Simulation summary

When the gas-phase reaction Hf(NEt2)4 + NH3 → Hf(NH2)(NEt2)3 + HNEt2 is calculated with transition-state theory on PBE0-D3(BJ) (remark: not checked against measurements; the barrier from the reactants' complex may be much higher), the log10 of the rate per molecule in s⁻¹ at a co-reactant partial pressure of 100 Pa and 200 °C is 0.0, the log10 of the rate per molecule in s⁻¹ at a co-reactant partial pressure of 100 Pa and 300 °C is 0.4 and the log10 of the rate per molecule in s⁻¹ at a co-reactant partial pressure of 100 Pa and 400 °C is 0.6.
We ran transition-state theory on ωB97M(2)//PBE0-D3(BJ) on the gas-phase reaction SiF4 + NH3 → SiF3(NH2) + HF (remark: not checked against measurements; the barrier from the reactants' complex may be much higher) and found that its log10 of the rate per molecule in s⁻¹ at a co-reactant partial pressure of 100 Pa and 200 °C is -9.1, its log10 of the rate per molecule in s⁻¹ at a co-reactant partial pressure of 100 Pa and 300 °C is -6.9 and its log10 of the rate per molecule in s⁻¹ at a co-reactant partial pressure of 100 Pa and 400 °C is -5.4.
We ran transition-state theory on CCSD(T)//PBE0-D3(BJ) on the gas-phase reaction SiMe3(OEt) + H2O → SiMe2(OH)(OEt) + CH4 (remark: not checked against measurements; the barrier from the reactants' complex may be much higher) and found that its log10 of the rate per molecule in s⁻¹ at a co-reactant partial pressure of 100 Pa and 200 °C is -18.9, its log10 of the rate per molecule in s⁻¹ at a co-reactant partial pressure of 100 Pa and 300 °C is -15.2 and its log10 of the rate per molecule in s⁻¹ at a co-reactant partial pressure of 100 Pa and 400 °C is -12.6.
When the gas-phase reaction Ga(NMe2)3 + H2S → Ga(NMe2)2(SH) + HNMe2 is calculated with transition-state theory on ωB97M(2)//PBE0-D3(BJ) (remark: not checked against measurements; the reactants first form a complex; the barrier from the reactants' complex may be much higher), the log10 of the rate per molecule in s⁻¹ at a co-reactant partial pressure of 100 Pa and 200 °C is 2.0, the log10 of the rate per molecule in s⁻¹ at a co-reactant partial pressure of 100 Pa and 300 °C is 2.1 and the log10 of the rate per molecule in s⁻¹ at a co-reactant partial pressure of 100 Pa and 400 °C is 2.1.
When the gas-phase reaction IrCl(PF3)2 + H2 → IrH(PF3)2 + HCl is calculated with transition-state theory on CCSD(T)//PBE0-D3(BJ) (remark: not checked against measurements; the saddle lies below the separated products; oxidative addition wasn't searched), the log10 of the rate per molecule in s⁻¹ at a co-reactant partial pressure of 100 Pa and 200 °C is -4.2, the log10 of the rate per molecule in s⁻¹ at a co-reactant partial pressure of 100 Pa and 300 °C is -1.9 and the log10 of the rate per molecule in s⁻¹ at a co-reactant partial pressure of 100 Pa and 400 °C is -0.3.
When the gas-phase reaction Zn(NMe2)2 + NH3 → Zn(NH2)(NMe2) + HNMe2 is calculated with transition-state theory on CCSD(T)//PBE0-D3(BJ) (remark: not checked against measurements; the barrier from the reactants' complex may be much higher), the log10 of the rate per molecule in s⁻¹ at a co-reactant partial pressure of 100 Pa and 200 °C is 2.4, the log10 of the rate per molecule in s⁻¹ at a co-reactant partial pressure of 100 Pa and 300 °C is 2.5 and the log10 of the rate per molecule in s⁻¹ at a co-reactant partial pressure of 100 Pa and 400 °C is 2.6.
We ran transition-state theory on CCSD(T)//PBE0-D3(BJ) on the gas-phase reaction NbI5 + H2O → NbI4(OH) + HI (remark: not checked against measurements; the barrier from the reactants' complex may be much higher) and found that its log10 of the rate per molecule in s⁻¹ at a co-reactant partial pressure of 100 Pa and 200 °C is -1.0, its log10 of the rate per molecule in s⁻¹ at a co-reactant partial pressure of 100 Pa and 300 °C is -0.3 and its log10 of the rate per molecule in s⁻¹ at a co-reactant partial pressure of 100 Pa and 400 °C is 0.1.
We ran transition-state theory on CCSD(T)//PBE0-D3(BJ) on the gas-phase reaction ZrH4 + NH3 → ZrH3(NH2) + H2 (remark: not checked against measurements; the reactants first form a complex; the barrier from the reactants' complex may be much higher) and found that its log10 of the rate per molecule in s⁻¹ at a co-reactant partial pressure of 100 Pa and 200 °C is 6.3, its log10 of the rate per molecule in s⁻¹ at a co-reactant partial pressure of 100 Pa and 300 °C is 5.9 and its log10 of the rate per molecule in s⁻¹ at a co-reactant partial pressure of 100 Pa and 400 °C is 5.7.
When the gas-phase reaction Ru(iPr-amd)2 + H2O → Ru(OH)(iPr-amd) + HiPr-amd (iPr-amd: N,N'-diisopropylacetamidinato) is calculated with transition-state theory on ωB97M(2)//PBE0-D3(BJ) (remark: not checked against measurements; the saddle lies below the separated products; the barrier from the reactants' complex may be much higher), the log10 of the rate per molecule in s⁻¹ at a co-reactant partial pressure of 100 Pa and 200 °C is -2.7, the log10 of the rate per molecule in s⁻¹ at a co-reactant partial pressure of 100 Pa and 300 °C is -0.4 and the log10 of the rate per molecule in s⁻¹ at a co-reactant partial pressure of 100 Pa and 400 °C is 1.2.
We ran transition-state theory on r2SCAN-D4//PBE0-D3(BJ) on the gas-phase reaction Ga(NMe2)3 + NH3 → Ga(NH2)(NMe2)2 + HNMe2 (remark: not checked against measurements; the saddle lies below the separated products; the barrier from the reactants' complex may be much higher) and found that its log10 of the rate per molecule in s⁻¹ at a co-reactant partial pressure of 100 Pa and 200 °C is 3.6, its log10 of the rate per molecule in s⁻¹ at a co-reactant partial pressure of 100 Pa and 300 °C is 3.4 and its log10 of the rate per molecule in s⁻¹ at a co-reactant partial pressure of 100 Pa and 400 °C is 3.3.
We ran transition-state theory on ωB97M(2)//PBE0-D3(BJ) on the gas-phase reaction Ba(Me-amd)2 + H2O → Ba(OH)(Me-amd) + HMe-amd (Me-amd: N,N'-dimethylacetamidinato) (remark: not checked against measurements; the saddle lies below the separated products; the reactants first form a complex; the barrier from the reactants' complex may be much higher; at the collision or kT/h limit) and found that its log10 of the rate per molecule in s⁻¹ at a co-reactant partial pressure of 100 Pa and 200 °C is 7.0.
When the gas-phase reaction Ge2H6 + HF → GeH3F + GeH4 is calculated with transition-state theory on PBE0-D3(BJ) (remark: not checked against measurements; the barrier from the reactants' complex may be much higher), the log10 of the rate per molecule in s⁻¹ at a co-reactant partial pressure of 100 Pa and 200 °C is -14.9, the log10 of the rate per molecule in s⁻¹ at a co-reactant partial pressure of 100 Pa and 300 °C is -11.6 and the log10 of the rate per molecule in s⁻¹ at a co-reactant partial pressure of 100 Pa and 400 °C is -9.2.
When the gas-phase reaction Sb(OEt)3 + H2O → Sb(OH)(OEt)2 + EtOH is calculated with transition-state theory on CCSD(T)//PBE0-D3(BJ) (remark: not checked against measurements; the barrier from the reactants' complex may be much higher), the log10 of the rate per molecule in s⁻¹ at a co-reactant partial pressure of 100 Pa and 200 °C is -3.6, the log10 of the rate per molecule in s⁻¹ at a co-reactant partial pressure of 100 Pa and 300 °C is -2.7 and the log10 of the rate per molecule in s⁻¹ at a co-reactant partial pressure of 100 Pa and 400 °C is -2.0.
We ran transition-state theory on ωB97M(2)//PBE0-D3(BJ) on the gas-phase reaction Si(OMe)4 + H2S → Si(OMe)3(SH) + MeOH (remark: not checked against measurements; the barrier from the reactants' complex may be much higher) and found that its log10 of the rate per molecule in s⁻¹ at a co-reactant partial pressure of 100 Pa and 200 °C is -12.8, its log10 of the rate per molecule in s⁻¹ at a co-reactant partial pressure of 100 Pa and 300 °C is -10.2 and its log10 of the rate per molecule in s⁻¹ at a co-reactant partial pressure of 100 Pa and 400 °C is -8.3.
When the gas-phase reaction AuMe3(PMe3) + HF → AuMe2F(PMe3) + CH4 is calculated with transition-state theory on r2SCAN-D4//PBE0-D3(BJ) (remark: not checked against measurements; the barrier from the reactants' complex may be much higher), the log10 of the rate per molecule in s⁻¹ at a co-reactant partial pressure of 100 Pa and 200 °C is -2.1, the log10 of the rate per molecule in s⁻¹ at a co-reactant partial pressure of 100 Pa and 300 °C is -1.2 and the log10 of the rate per molecule in s⁻¹ at a co-reactant partial pressure of 100 Pa and 400 °C is -0.6.
When the gas-phase reaction P(OtBu)3 + NH3 → P(NH2)(OtBu)2 + tBuOH is calculated with transition-state theory on r2SCAN-D4//PBE0-D3(BJ) (remark: not checked against measurements; the barrier from the reactants' complex may be much higher), the log10 of the rate per molecule in s⁻¹ at a co-reactant partial pressure of 100 Pa and 200 °C is -14.1, the log10 of the rate per molecule in s⁻¹ at a co-reactant partial pressure of 100 Pa and 300 °C is -11.3 and the log10 of the rate per molecule in s⁻¹ at a co-reactant partial pressure of 100 Pa and 400 °C is -9.3.
We ran transition-state theory on ωB97M-V//PBE0-D3(BJ) on the gas-phase reaction Sn(iPr)(NMe2)3 + NH3 → Sn(iPr)(NH2)(NMe2)2 + HNMe2 (remark: not checked against measurements; the barrier from the reactants' complex may be much higher) and found that its log10 of the rate per molecule in s⁻¹ at a co-reactant partial pressure of 100 Pa and 200 °C is -3.7, its log10 of the rate per molecule in s⁻¹ at a co-reactant partial pressure of 100 Pa and 300 °C is -2.6 and its log10 of the rate per molecule in s⁻¹ at a co-reactant partial pressure of 100 Pa and 400 °C is -1.8.
When the gas-phase reaction Hf(NEtMe)4 + NH3 → Hf(NH2)(NEtMe)3 + HNEtMe is calculated with transition-state theory on ωB97M-V//PBE0-D3(BJ) (remark: not checked against measurements; the barrier from the reactants' complex may be much higher), the log10 of the rate per molecule in s⁻¹ at a co-reactant partial pressure of 100 Pa and 200 °C is 0.5, the log10 of the rate per molecule in s⁻¹ at a co-reactant partial pressure of 100 Pa and 300 °C is 0.7 and the log10 of the rate per molecule in s⁻¹ at a co-reactant partial pressure of 100 Pa and 400 °C is 1.0.
When the gas-phase reaction NbBr5 + H2O → NbBr4(OH) + HBr is calculated with transition-state theory on ωB97M-V//PBE0-D3(BJ) (remark: not checked against measurements; the barrier from the reactants' complex may be much higher), the log10 of the rate per molecule in s⁻¹ at a co-reactant partial pressure of 100 Pa and 200 °C is 0.4, the log10 of the rate per molecule in s⁻¹ at a co-reactant partial pressure of 100 Pa and 300 °C is 0.8 and the log10 of the rate per molecule in s⁻¹ at a co-reactant partial pressure of 100 Pa and 400 °C is 1.1.
When the gas-phase reaction Bi(OtBu)3 + NH3 → Bi(NH2)(OtBu)2 + tBuOH is calculated with transition-state theory on ωB97M(2)//PBE0-D3(BJ) (remark: not checked against measurements; the barrier from the reactants' complex may be much higher), the log10 of the rate per molecule in s⁻¹ at a co-reactant partial pressure of 100 Pa and 200 °C is -6.3, the log10 of the rate per molecule in s⁻¹ at a co-reactant partial pressure of 100 Pa and 300 °C is -4.9 and the log10 of the rate per molecule in s⁻¹ at a co-reactant partial pressure of 100 Pa and 400 °C is -3.9.
We ran transition-state theory on CCSD(T)//PBE0-D3(BJ) on the gas-phase reaction P(NMe2)3 + NH3 → P(NH2)(NMe2)2 + HNMe2 (remark: not checked against measurements; the barrier from the reactants' complex may be much higher) and found that its log10 of the rate per molecule in s⁻¹ at a co-reactant partial pressure of 100 Pa and 200 °C is -19.1, its log10 of the rate per molecule in s⁻¹ at a co-reactant partial pressure of 100 Pa and 300 °C is -15.4 and its log10 of the rate per molecule in s⁻¹ at a co-reactant partial pressure of 100 Pa and 400 °C is -12.8.
When the gas-phase reaction SiH2(NMe2)2 + NH3 → SiH(NH2)(NMe2)2 + H2 is calculated with transition-state theory on ωB97M-V//PBE0-D3(BJ) (remark: not checked against measurements; the barrier from the reactants' complex may be much higher), the log10 of the rate per molecule in s⁻¹ at a co-reactant partial pressure of 100 Pa and 200 °C is -14.4, the log10 of the rate per molecule in s⁻¹ at a co-reactant partial pressure of 100 Pa and 300 °C is -11.6 and the log10 of the rate per molecule in s⁻¹ at a co-reactant partial pressure of 100 Pa and 400 °C is -9.6.
We ran transition-state theory on ωB97M-V//PBE0-D3(BJ) on the gas-phase reaction MoO2Cl2 + H2O → MoO2Cl(OH) + HCl (remark: not checked against measurements; the barrier from the reactants' complex may be much higher) and found that its log10 of the rate per molecule in s⁻¹ at a co-reactant partial pressure of 100 Pa and 200 °C is -2.8, its log10 of the rate per molecule in s⁻¹ at a co-reactant partial pressure of 100 Pa and 300 °C is -1.8 and its log10 of the rate per molecule in s⁻¹ at a co-reactant partial pressure of 100 Pa and 400 °C is -1.1.
When the gas-phase reaction Ge(hmds)2 + H2O → Ge(hmds)(OH) + SiMe3(NHSiMe3) (hmds: bis(trimethylsilyl)amido) is calculated with transition-state theory on ωB97M(2)//PBE0-D3(BJ) (remark: not checked against measurements; the barrier from the reactants' complex may be much higher), the log10 of the rate per molecule in s⁻¹ at a co-reactant partial pressure of 100 Pa and 200 °C is -0.5, the log10 of the rate per molecule in s⁻¹ at a co-reactant partial pressure of 100 Pa and 300 °C is -0.1 and the log10 of the rate per molecule in s⁻¹ at a co-reactant partial pressure of 100 Pa and 400 °C is 0.2.
We ran transition-state theory on ωB97M(2)//PBE0-D3(BJ) on the gas-phase reaction Sb(NMe2)3 + HF → SbF(NMe2)2 + HNMe2 (remark: not checked against measurements; the reactants first form a complex; the barrier from the reactants' complex may be much higher) and found that its log10 of the rate per molecule in s⁻¹ at a co-reactant partial pressure of 100 Pa and 200 °C is 6.7, its log10 of the rate per molecule in s⁻¹ at a co-reactant partial pressure of 100 Pa and 300 °C is 5.9 and its log10 of the rate per molecule in s⁻¹ at a co-reactant partial pressure of 100 Pa and 400 °C is 5.5.
We ran transition-state theory on r2SCAN-D4//PBE0-D3(BJ) on the gas-phase reaction Mg(EtCp)2 + HF → Mg(EtCp)F + EtCpH (remark: not checked against measurements; the saddle lies below the separated products; the reactants first form a complex; the barrier from the reactants' complex may be much higher) and found that its log10 of the rate per molecule in s⁻¹ at a co-reactant partial pressure of 100 Pa and 400 °C is 6.6.
We ran transition-state theory on CCSD(T)//PBE0-D3(BJ) on the gas-phase reaction Sn(OEt)4 + H2O → Sn(OH)(OEt)3 + EtOH (remark: not checked against measurements; the saddle lies below the separated products; the reactants first form a complex; the barrier from the reactants' complex may be much higher) and found that its log10 of the rate per molecule in s⁻¹ at a co-reactant partial pressure of 100 Pa and 200 °C is 2.4, its log10 of the rate per molecule in s⁻¹ at a co-reactant partial pressure of 100 Pa and 300 °C is 2.4 and its log10 of the rate per molecule in s⁻¹ at a co-reactant partial pressure of 100 Pa and 400 °C is 2.3.
When the gas-phase reaction WOCl4 + H2O → WOCl3(OH) + HCl is calculated with transition-state theory on r2SCAN-D4//PBE0-D3(BJ) (remark: not checked against measurements; the barrier from the reactants' complex may be much higher), the log10 of the rate per molecule in s⁻¹ at a co-reactant partial pressure of 100 Pa and 200 °C is 1.6, the log10 of the rate per molecule in s⁻¹ at a co-reactant partial pressure of 100 Pa and 300 °C is 1.8 and the log10 of the rate per molecule in s⁻¹ at a co-reactant partial pressure of 100 Pa and 400 °C is 2.0.
When the gas-phase reaction Sb(NEtMe)3 + H2O → Sb(NEtMe)2(OH) + HNEtMe is calculated with transition-state theory on r2SCAN-D4//PBE0-D3(BJ) (remark: not checked against measurements; the barrier from the reactants' complex may be much higher), the log10 of the rate per molecule in s⁻¹ at a co-reactant partial pressure of 100 Pa and 200 °C is 0.9, the log10 of the rate per molecule in s⁻¹ at a co-reactant partial pressure of 100 Pa and 300 °C is 1.1 and the log10 of the rate per molecule in s⁻¹ at a co-reactant partial pressure of 100 Pa and 400 °C is 1.3.
We ran transition-state theory on CCSD(T)//PBE0-D3(BJ) on the gas-phase reaction RuCpEt(CO)2 + H2 → RuCpH(CO)2 + C2H6 (remark: not checked against measurements; oxidative addition wasn't searched) and found that its log10 of the rate per molecule in s⁻¹ at a co-reactant partial pressure of 100 Pa and 200 °C is -18.7, its log10 of the rate per molecule in s⁻¹ at a co-reactant partial pressure of 100 Pa and 300 °C is -14.7 and its log10 of the rate per molecule in s⁻¹ at a co-reactant partial pressure of 100 Pa and 400 °C is -11.9.
When the gas-phase reaction Ti(OEt)4 + H2S → Ti(OEt)3(SH) + EtOH is calculated with transition-state theory on ωB97M(2)//PBE0-D3(BJ) (remark: not checked against measurements; the saddle lies below the separated products; the barrier from the reactants' complex may be much higher), the log10 of the rate per molecule in s⁻¹ at a co-reactant partial pressure of 100 Pa and 200 °C is -1.6, the log10 of the rate per molecule in s⁻¹ at a co-reactant partial pressure of 100 Pa and 300 °C is -1.0 and the log10 of the rate per molecule in s⁻¹ at a co-reactant partial pressure of 100 Pa and 400 °C is -0.6.
When the gas-phase reaction Ge(NEt2)4 + H2S → Ge(NEt2)3(SH) + HNEt2 is calculated with transition-state theory on ωB97M-V//PBE0-D3(BJ) (remark: not checked against measurements; a lower saddle may have been missed; the barrier from the reactants' complex may be much higher), the log10 of the rate per molecule in s⁻¹ at a co-reactant partial pressure of 100 Pa and 200 °C is -10.8, the log10 of the rate per molecule in s⁻¹ at a co-reactant partial pressure of 100 Pa and 300 °C is -8.7 and the log10 of the rate per molecule in s⁻¹ at a co-reactant partial pressure of 100 Pa and 400 °C is -7.2.